Computed values

At the r2SCAN level, HfTi2NiRh2Al3 (space group Amm2) shows a DOS at the Fermi level of 0.21 per eV per atom. According to r2SCAN, TiRhPdSn (space group I-4m2) has a DOS at the Fermi level of 0.28 per eV per atom. At the r2SCAN level, CaPd3Si2 (space group Imma) shows a DOS at the Fermi level of 0.35 per eV per atom. According to r2SCAN, La6Rh2PtN (space group R3) has a DOS at the Fermi level of 0.80 per eV per atom. At the r2SCAN level, MnRh5Pd2 (space group I4/mmm) shows a DOS at the Fermi level of 1.32 per eV per atom. According to r2SCAN, CeCo9Ga4 (space group I4/mcm) has a DOS at the Fermi level of 1.01 per eV per atom. At the r2SCAN level, Pt5Ag3 (space group Amm2) shows a DOS at the Fermi level of 0.84 per eV per atom. According to r2SCAN, Y2Sc4Si3O2 (space group I4/mmm) has a DOS at the Fermi level of 0.46 per eV per atom.